Computed values

With DFT-PBEsol, we obtain for the band of the antisymmetric N-H stretch of weakly hydrogen-bonded NH2 bonded to Si (one mode per cell) at the reacting site after the step N-H* + SiMe3Cl → N-SiMe3* + HCl on β-Si3N4(0001) surface terminated with 6.0 NH2 and 6.0 NH per nm² (1.5 nm² surface cell) (remark: such values missed their lab check in r2SCAN+rVV10; the product may have lower forms) a harm. freq. of 3510 cm⁻¹. Calculations on a freestanding (110) thin film (t = 0.42 nm) of IrAl in Pm-3m (2 monolayers, 300 K, transport along [001]) with DFT-r2SCAN (remark: not checked against measurements) yield a G_ball/W of 5.62 G₀/nm, an area-normalized ballistic conductance of 1.03 ×10¹⁵ S/m², a ballistic conductance per unit area relative to bulk of 3.19 and a ratio of electrical conductivity to that of the bulk for a common constant relaxation time of 2.20. With LAK on r2SCAN geometries, we obtain for an O atom (bonded to 2 In and 1 Zn; 2.86 Å from the defect) at an O vacancy (charge 0; the missing O was bonded to 1 In, 1 Ga and 2 Zn; nearest metals Ga at 1.6 Å, Zn at 1.7 Å, In at 2.4 Å, Zn at 2.6 Å and Zn at 3.3 Å) in amorphous In-Ga-Zn oxide (In:Ga:Zn = 1:1:4) (remark: such values missed their lab check; a learned potential made the glass) a C_Q(¹⁷O) of 4.85 MHz. With optB88-vdW//rev-vdW-DF2, we obtain for Co(tmeda) adsorbed on Co(0001) (tmeda: tetramethylethylenediamine) (remark: the same calculation in rev-vdW-DF2 missed its lab check) a formation energy taking Co(s), CH4(g), NH3(g) and H2(g) as the reference states of 4.30 eV. Calculations on the reaction Al* + 3 F* + 3 SiI4(g) → Al vacancy + AlI3(g) + 3 SiFI3(g) at a top Al atom (originally bonded to 3 O and 3 F) on fluorinated α-Al2O3(0001) with 15.3 F/nm² (1.37 nm² supercell) with HSE06-D3(BJ)//r2SCAN+rVV10 (remark: r2SCAN+rVV10 missed its lab check on which materials etch) yield an overall ΔE per removed atom of 4.04 eV. Calculations on cleavage through a sheet of Si on Rh sites in the (111) plane of Rh in Fm-3m (4.0 Si per nm² or 1 per 4 primitive cells of the plane, neutral cell, cut between atomic planes 2.19 Å apart) with DFT-r2SCAN (remark: not checked against measurements) yield a change in the work of rigid separation from the pure host value, per silicon atom of -0.37 eV, a critical cleavage stress σc for rigid separation of 33.2 GPa and a relative change in peak traction with respect to the pure crystal of -3.7 %. Calculations on the reaction O-H* + Hf(NMe2)4 → O-Hf(NMe2)3* + HNMe2 (Hf(NMe2)4 = tetrakis(dimethylamido)hafnium) at a full inhibitor layer of butylamine (bound by BuNH2 + OH* → C4H10N* + H2O; 4.2 per nm²) on amorphous HfO2 surface with an OH density of 6.7 nm⁻² (lateral cell area 1.19 nm², under 10 Pa of gas) with transition-state theory on ωB97M-V//r2SCAN+rVV10 (remark: not checked against measurements; a surface atom is drawn up, over an unknown barrier; an unconfirmed saddle; one patch of a glass that a learned potential made; with estimated vibrations) yield a common logarithm of the net per-site reaction rate in s⁻¹ at 150 °C, competition from other reactions ignored of -24.8, a common logarithm of the net per-site reaction rate in s⁻¹ at 250 °C, competition from other reactions ignored of -21.1 and a common logarithm of the net per-site reaction rate in s⁻¹ at 350 °C, competition from other reactions ignored of -18.6. With RPBE ΔSCF on r2SCAN+rVV10 geometries, we obtain for a surface Al atom (bonded to 6 Ru and 2 Al, and to F of the adsorbate; level with the adsorbate-free surface's top heavy atom; one of 2 alike) beside reacted CF3 (split into CF (on Ru) and 2 × F (on Al and Ru)) on bare RuAl (110) substrate (1.00 nm⁻² coverage) (remark: its lab check passed, but had no case like this; its calibration, in a metal, may not carry over; other products may be lower) a BE(Al 2p3/2) relative to the Fermi edge with single-line experimental calibration of 72.53 eV. With optB88-vdW//r2SCAN+rVV10, we obtain for the reaction [C2H5O]* + Mo(CO)6 → [C2H5O]Mo(CO)5* + CO at a full inhibitor layer of ethanol (bound by EtOH → C2H5O* + ½ H2; 5.9 per nm²) on bare Mo(110) (1.54 nm² cell) (remark: not checked against measurements; the separated products may be too high) a reaction energy from the separated reactants to the separated products of -0.39 eV. Calculations on the ligand transfer F* + AlCl(CH3)2 → Cl* + AlF(CH3)2, which hands Cl to a top Al atom (originally bonded to 5 F) on amorphous AlF3 (a-AlF3) (1.39 nm² supercell) with HSE06-D3(BJ)//r2SCAN+rVV10 (remark: r2SCAN+rVV10 missed its lab check on barriers; a higher saddle may lie on the way; a lower path may exist; one site of one small amorphous model; the barrier may be largely the molecule's release from another site) yield an activation energy Ea, referenced to the adsorbed state of 1.05 eV, a transition-state energy relative to the separated reactants of -1.00 eV, a backward barrier from the adsorbed product state of 0.11 eV and an Ea,overall (largest rise from any state to a later one, incl. desorption) of 2.14 eV. Calculations on LaNiSb in P63/mmc (r2SCAN lattice parameters and atomic positions) with LAK yield a ρλ along the a axis at constant λ of 31.8 ×10⁻¹⁶ Ω m², a ρλ along the c axis at constant λ of 78.2 ×10⁻¹⁶ Ω m² and a constant-mean-free-path ρλ (harmonic mean over the three principal axes) of 39.7 ×10⁻¹⁶ Ω m². With rev-vdW-DF2//r2SCAN+rVV10, we obtain for the reaction C4H11OSi* + H2O → SiMe3(OMe) + OH* at a full inhibitor layer of methoxytrimethylsilane (bound by SiMe3(OMe) → SiC4H11O* + ½ H2; 2.7 per nm²) on clean W(110) surface (surface cell area 1.48 nm²) (remark: r2SCAN+rVV10 missed its lab check on layers' densities and losses; some of the layer's molecules broke further as it was packed) an activation energy Ea referenced to the adsorbed state of 0.59 eV, a transition-state energy relative to the separated reactants of 0.24 eV, an adsorbed-product state energy with respect to the isolated reactants of -0.89 eV, a reaction energy from the separated reactants to the separated products of -0.49 eV and a by-product desorption energy of 0.40 eV.